DFT results

With HSE06+D3, we obtain for trigonal Pb2CdI6 [P-31m] (at 6 GPa) (remark: without LO-TO splitting) a top optical phonon of 142 cm-1.

With MS1, we obtain for tetragonal BaIn2Ga2 [I4/mmm] (at 4 GPa) a computed band gap of 0.0 eV.

Calculations on hexagonal Ta2P3 [P-6m2] with mBEEF yield an energy of formation of -0.6 eV/atom.

With PET-OMAD-S (machine-learned potential), we obtain for cubic SrMg5 [F-43m] a longitudinal speed of sound in a polycrystal of 4.652 km/s, a transverse speed of sound in a polycrystal of 2.516 km/s and an elastic Debye temperature of 280.0 K.

With r²SCAN, we obtain for monoclinic CdInGaSe2Te2 [C2] (+1.2% uniaxial strain along [001]) a lattice constant a of 8.611 Å, a lattice constant b of 11.39 Å, a lattice constant c of 6.232 Å, a density of 5.331 g/cm³, a mean distance to the nearest neighbour of 2.551 Å and a shortest distance from In to its first shell of neighbours of 2.627 Å.

With PBEsol, we obtain for triclinic NaBaAgSnTeS3 [P1] a mean electronic relative permittivity of 6.810 and a long-wavelength refractive index (mean over directions) of 2.610.

With PBEsol, we obtain for Ba2TiNbO6 [Fm-3m] a Poisson's ratio (Hill average) of 0.254, a longitudinal speed of sound in a polycrystal of 7.032 km/s, a transverse speed of sound in a polycrystal of 4.038 km/s and an elastic Debye temperature of 567.7 K.

With MN15-L, we obtain for tetragonal Li2TlAlSe4 [I-4] a hole mass (harmonic mean over directions) of 0.590 m_e.

With PET-OMat-S (machine-learned potential), we obtain for tetragonal VMnGa [I4mm] (+1.5% uniaxial strain along [001], other dimensions held) (remark: without LO-TO splitting) a top optical phonon of 305 cm-1.

Calculations on orthorhombic ordered Hf0.5Ti0.5NiW [Imm2] with HSE12s yield a density of states within about 0.4 eV of the Fermi level of 0.713 states/eV per atom, a shear modulus (Hill average) of 71.40 GPa, a Young's modulus (Hill average) of 191.8 GPa, a highest zone-centre vibration of the computed cell of 300.1 cm⁻¹, a Poisson's ratio (Hill average) of 0.343 and a longitudinal speed of sound in a polycrystal of 4.817 km/s.

With r²SCAN+D3(BJ), we obtain for monoclinic Hf2ZrSSe5 [Cm] (-2% biaxial strain in the (001) plane) a volume of 24 Å³/atom.

With PET-MAD-S 1.6 (machine-learned potential), we obtain for SnPb2S2I2 [C2/m] a transverse speed of sound in a polycrystal of 1.264 km/s and an elastic Debye temperature of 128.8 K.

Calculations on Cd2Zn3Te5 [I-4m2] (+2.4% shear strain between [100] and [001]) with PBEsol yield an energy relative to the unstrained cell of 1.390 meV/atom and a shear stress of 0.613 GPa.

With PBEsol, we obtain for cubic CaHe2TiF6 [Fm-3m] a shear modulus (Hill average) of 25.60 GPa, a Young's modulus (Hill average) of 67.43 GPa, an elastic constant C11 of 156.5 GPa, an elastic constant C12 of 13.87 GPa and an elastic constant C44 of 10.72 GPa.

Calculations on trigonal ordered Sn0.6Ge0.4S2 [P-3m1] (-0.8% biaxial strain in the (0001) plane) with rev-vdW-DF2 yield an energy relative to the unstrained cell of 1.253 meV/atom and a mean in-plane stress, positive in tension of -1.165 GPa.

With HSE06, we obtain for rhombohedral ordered Mg0.5Zn0.5O [R-3m] a computed band gap of 4.4 eV. Experiment gives Mg0.5Zn0.5O (alloy) a band gap of 4.5 eV (film, metastable solid solution).